{"formula": "Ca2La2In2N", "sg": "#141", "case": "(100) face", "xc": "DFT (r2SCAN)", "workfunction [eV]": 3.0}
{"formula": "SmSnBi", "sg": "#63", "case": "(111) face", "xc": "r2SCAN+rVV10", "workfunction [eV]": 3.8}
{"formula": "BaGe2O5", "sg": "C2/c", "xc": "DFT (r2SCAN)", "formation energy from the elements [eV atom⁻¹]": -2.2}
{"formula": "Al4Sb3As", "sg": "#215", "xc": "G₀W₀@r2SCAN (with r2SCAN's spin-orbit coupling added)", "computed direct QP gap (G₀W₀+SOC) [eV]": 1.64, "computed difference between the direct and fundamental band gaps (G0W0+SOC) [eV]": 0.12}
{"formula": "HgCdTeSe", "sg": "#160", "xc": "HSE06 with spin-orbit coupling", "E_g,dir − E_g (HSE06+SOC) [eV]": 0.00, "SOC-induced band gap narrowing (HSE06) [eV]": 0.30}
{"formula": "Ca2Pd2Ag", "sg": "#71", "xc": "DFT (r2SCAN)", "V/N [Å³ per atom]": 22}
{"formula": "CuAl5S8 thiospinel", "xc": "DFT (r2SCAN)", "formation energy from the elements [eV atom⁻¹]": -1.2}
{"formula": "Mg2CoAl8", "sg": "#123", "case": "(101) face, no spin", "xc": "DFT (r2SCAN)", "workfunction [eV]": 4.1}
{"formula": "anti-ThCr2Si2-type Gd2BiO2", "case": "(102) face", "xc": "DFT (r2SCAN)", "workfunction [eV]": 3.6}
{"formula": "ZrNbC2", "sg": "#141", "xc": "r2SCAN, from the optical spectrum", "plasma frequency of the Drude term [eV]": 5.39}
{"formula": "Sc4RuAl3", "sg": "#229", "xc": "DFT (r2SCAN)", "shear modulus [GPa]": 61, "Young's modulus E [GPa]": 152}
{"formula": "Y4NiAu3", "sg": "#25", "xc": "the bands' velocities (r2SCAN, with PBEsol's spin-orbit correction)", "plasma energy ħω_p (r2SCAN) [eV]": 3.59}
{"formula": "Ag2TeI4", "sg": "#12", "case": "(20-1) face", "xc": "r2SCAN+rVV10", "specific surface energy [J m⁻²]": 0.1}
{"formula": "CsHg3Bi", "sg": "#63", "xc": "r2SCAN+rVV10", "V/N [Å³ per atom]": 33}
{"formula": "Al4SiO7", "sg": "#31", "xc": "DFT (r2SCAN)", "computed energy gap [eV]": 3.5}
{"formula": "CaGa4O7", "sg": "#15", "xc": "DFT (r2SCAN)", "phononic thermal conductivity κ_ph parallel to the crystallographic a axis at 300 K from the BTE at the r2SCAN level [W/m·K]": 6.02, "r2SCAN lattice thermal conductivity κ_L in the b direction at 300 K from the phonon Boltzmann equation [W/m·K]": 6.07, "lattice contribution to the c-axis thermal conductivity at 300 K from Boltzmann transport theory at the r2SCAN level [W/m·K]": 9.22, "κ-weighted median phonon MFP (r2SCAN, BTE, 300 K) [nm]": 40.5, "average lattice thermal conductivity κ_L at 300 K without isotope scattering (Boltzmann transport equation, r2SCAN) [W/m·K]": 7.25, "four-phonon scattering fraction for heat-carrying modes at 300 K from the Boltzmann transport equation with r2SCAN [%]": 8.7}